Simulation summary

crystal, symmetry, system, theory, result
GaTaO4, Pnc2, -, "r2SCAN, of the electrons alone, at long wavelengths", birefringence 0.094; refractive index 2.172
ZnIn2SnO6, R3, (01-12) surface, r2SCAN+rVV10, surface energy 1.58 J/m²
InBiS2(111), "Cmcm, #63", -, r2SCAN+rVV10, surface energy 0.35 J/m²
langasite-type SnGa5La3O14, -, -, DFT (r2SCAN), shear modulus 47 GPa; Young's modulus 127 GPa
Zn3Ag2Y(0001), "P6/mmm, #191", slab: large, DFT (r2SCAN), adsorption energy of O by r2SCAN -0.627 eV
Li2HfI6, R-3, (10-14) surface, r2SCAN+D4, surface energy 0.14 J/m²
TaCd3Hg8Te8S4, "Cm, #8", -, r2SCAN+rVV10, formation energy -0.23 eV per atom
ordered Mg0.5Cd0.25Zn0.25Se(114), "I-42m, #121", -, r2SCAN+rVV10, surface energy 0.76 J/m²